r²SCAN predicts that PtCu2Y2SrBa2O10 (#12) (at 600 K) has a frequency below which phonons contribute 50% of κL of 55 cm-1 and a frequency below which phonons contribute 90% of κL of 308 cm-1.
r²SCAN predicts that Zn3K2O4 (#15) (at 300 K) has a frequency below which phonons contribute 50% of κL of 53 cm-1 and a frequency below which phonons contribute 90% of κL of 170 cm-1.
r2SCAN+rVV10 gives K5AuO2Te (P4/mmm) (at 300 K) a frequency below which phonons contribute 50% of κL of 39 cm-1 and a frequency below which phonons contribute 90% of κL of 117 cm-1.
r2SCAN+rVV10 gives InAgGeTe4 (#82) (at 600 K) a frequency below which phonons contribute 50% of κL of 26 cm-1 and a frequency below which phonons contribute 90% of κL of 47 cm-1.
r2SCAN+U gives Ba2FeScO6 (Fm-3m) (at 600 K) a frequency below which phonons contribute 50% of κL of 74 cm-1 and a frequency below which phonons contribute 90% of κL of 265 cm-1.
r2SCAN+rVV10 gives Ga2BaSe4 (#66) (at 600 K) a frequency below which phonons contribute 50% of κL of 35 cm-1 and a frequency below which phonons contribute 90% of κL of 115 cm-1.
r²SCAN gives wolframite-type NbScO4 (#13) (at 600 K) a frequency below which phonons contribute 50% of κL of 92 cm-1 and a frequency below which phonons contribute 90% of κL of 313 cm-1.
r²SCAN gives Al2FeTi (#216) (at 300 K) a frequency below which phonons contribute 50% of κL of 117 cm-1 and a frequency below which phonons contribute 90% of κL of 189 cm-1.
r2SCAN+rVV10 predicts that Sr2ZnAs2 (Ibam) (at 300 K) has a frequency below which phonons contribute 50% of κL of 45 cm-1 and a frequency below which phonons contribute 90% of κL of 124 cm-1.
r²SCAN gives RuRhF6 (#148) (at 600 K) a frequency below which phonons contribute 50% of κL of 78 cm-1 and a frequency below which phonons contribute 90% of κL of 170 cm-1.
r2SCAN+rVV10 gives InBiTe2 (#160) (at 300 K) a frequency below which phonons contribute 50% of κL of 29 cm-1 and a frequency below which phonons contribute 90% of κL of 87 cm-1.
r²SCAN gives CaGaIrO6 (P-31c) (at 600 K) a frequency below which phonons contribute 50% of κL of 57 cm-1 and a frequency below which phonons contribute 90% of κL of 154 cm-1.
r²SCAN gives ZrHfCa2N4 (#10) (at 600 K) a frequency below which phonons contribute 50% of κL of 106 cm-1 and a frequency below which phonons contribute 90% of κL of 328 cm-1.
r²SCAN predicts that Cu2(PO4)(OH) (P21/c) (at 300 K) has a frequency below which phonons contribute 50% of κL of 53 cm-1 and a frequency below which phonons contribute 90% of κL of 289 cm-1.
r²SCAN gives MoZnMg2N4 (#121) (at 600 K) a frequency below which phonons contribute 50% of κL of 77 cm-1 and a frequency below which phonons contribute 90% of κL of 209 cm-1.
r²SCAN predicts that β-FeP4 (at 300 K) has a frequency below which phonons contribute 50% of κL of 128 cm-1 and a frequency below which phonons contribute 90% of κL of 241 cm-1.
r²SCAN predicts that ScSeS (#12) (at 300 K) has a frequency below which phonons contribute 50% of κL of 60 cm-1 and a frequency below which phonons contribute 90% of κL of 165 cm-1.
r²SCAN predicts that Ho2O2S (#164) (at 300 K) has a frequency below which phonons contribute 50% of κL of 71 cm-1 and a frequency below which phonons contribute 90% of κL of 148 cm-1.
r²SCAN gives AlCa3P3 (#64) (at 600 K) a frequency below which phonons contribute 50% of κL of 52 cm-1 and a frequency below which phonons contribute 90% of κL of 152 cm-1.
r2SCAN+rVV10 gives HgCsAsS3 (#14) (at 300 K) a frequency below which phonons contribute 50% of κL of 19 cm-1 and a frequency below which phonons contribute 90% of κL of 49 cm-1.
r2SCAN+rVV10 predicts that InAgSiSe4 (#82) (at 600 K) has a frequency below which phonons contribute 50% of κL of 25 cm-1 and a frequency below which phonons contribute 90% of κL of 52 cm-1.
r²SCAN gives CuTlAsO4 (#15) (at 600 K) a frequency below which phonons contribute 50% of κL of 49 cm-1 and a frequency below which phonons contribute 90% of κL of 387 cm-1.
r2SCAN+U gives WNiMg2O6 (#146) (at 300 K) a frequency below which phonons contribute 50% of κL of 59 cm-1 and a frequency below which phonons contribute 90% of κL of 122 cm-1.
r²SCAN predicts that spinel Rh2ZnO4 (at 600 K) has a frequency below which phonons contribute 50% of κL of 80 cm-1 and a frequency below which phonons contribute 90% of κL of 216 cm-1.
r²SCAN predicts that SrSi7P10 (P1) (at 300 K) has a frequency below which phonons contribute 50% of κL of 86 cm-1 and a frequency below which phonons contribute 90% of κL of 242 cm-1.
r²SCAN gives VSrTeO6 (#163) (at 600 K) a frequency below which phonons contribute 50% of κL of 62 cm-1 and a frequency below which phonons contribute 90% of κL of 206 cm-1.
r²SCAN predicts that PrSO5H (#14) (at 300 K) has a frequency below which phonons contribute 50% of κL of 53 cm-1 and a frequency below which phonons contribute 90% of κL of 161 cm-1.
r2SCAN+U gives PdFeSr2O6 (#148) (at 300 K) (remark: These force constants put the top of the spectrum at 605 cm⁻¹, where frozen waves give 657, so the fit is doubtful) a frequency below which phonons contribute 50% of κL of 91 cm-1 and a frequency below which phonons contribute 90% of κL of 296 cm-1.
r²SCAN gives Zn3As2O6 (#55) (at 300 K) a frequency below which phonons contribute 50% of κL of 33 cm-1 and a frequency below which phonons contribute 90% of κL of 91 cm-1.
r²SCAN predicts that PdCa4O6 (#167) (at 600 K) has a frequency below which phonons contribute 50% of κL of 85 cm-1 and a frequency below which phonons contribute 90% of κL of 299 cm-1.
r²SCAN predicts that SrPdO3 (Cmcm) (at 300 K) has a frequency below which phonons contribute 50% of κL of 101 cm-1 and a frequency below which phonons contribute 90% of κL of 244 cm-1.
r2SCAN+rVV10 gives Al2Sr3P4 (#58) (at 300 K) a frequency below which phonons contribute 50% of κL of 52 cm-1 and a frequency below which phonons contribute 90% of κL of 185 cm-1.